Computed values

| crystal | case | theory | remark | result |
|---|---|---|---|---|
| InGaZnO₄ (amorphous, quench rate = 3 K/ps) | O atom (bonded to 2 In, 1 Ga and 1 Zn; 3.16 Å from the defect) at an O vacancy holding two H (charge +2; as one H on metal and a hydroxyl; the missing O was bonded to 2 In and 1 Ga; nearest metals Ga at 1.9 Å, In at 2.0 Å, In at 2.3 Å, Ga at 3.3 Å and Zn at 3.6 Å) | DFT-r2SCAN | such values missed their lab check; a learned potential made the glass | quadrupole coupling C_Q of ¹⁷O 2.75 MHz; field-gradient asymmetry η 0.24 |
| 3-hexyne adsorbed on dried amorphous SiO2, with strained, exposed Si and 1.4 free OH per nm² | coverage 0.69 per nm², reacted: 1 of its C on 1 Si, 1 of its C on 1 O, inserted into a surface bond, and in the surface 1 Si-O bond opened | RPBE-D3//r2SCAN+rVV10 | the same calculation in r2SCAN+rVV10 missed its lab check; one small patch, and a learned potential made the glass; the surface is metastable, as it has a lower form; other products may be lower | reactive adsorption energy from the gas (negative if exothermic) -1.85 eV |